NaW2O9As (P212121) was studied in r2SCAN meta-GGA, where its per-atom electron population of the occupied O(2p) states equals 4.8 and its occupied O 2p band center relative to the valence band maximum equals -2.47 eV.

KBeScTe3 (Cmcm) was studied in r²SCAN+rVV10, where its per-atom electron population of the occupied K(3p) states equals 6.0, its occupied K 3p band center relative to the valence band maximum equals -14.31 eV, its per-atom electron population of the occupied Sc(3d) states equals 1.7, its occupied Sc 3d band center relative to the valence band maximum equals -2.40 eV, its per-atom electron population of the occupied Te(5s) states equals 1.7 and its occupied Te 5s band center relative to the valence band maximum equals -10.86 eV.